First-principles data

SiMe3(NEt2) adsorbed on α-cristobalite SiO2(101) with 2.4 OSiMe3 and 2.4 OH per nm², molecular adsorption, coverage 0.61 nm⁻² by ωB97M-V//r²SCAN+rVV10 (remark: not checked against measurements; one of several forms of this termination) -> adsorption energy (negative if bound) -0.64 eV